Computed values

ordered Sn0.5Ge0.4Si0.1 (Cm), neutral missing tin atom (VSn) (site 1 of 5), 30-atom supercell; r²SCAN; average outward relaxation of the first-neighbor shell around the defect -0.411 Å; maximum atomic displacement in the host lattice 0.626 Å
ScGe2 (Cmcm), (001) surface, 3.8 Å film; BEEF-vdW (remark: doubtful: it includes the strain energy of another functional's geometry); surface energy γ 0.9 J/m^2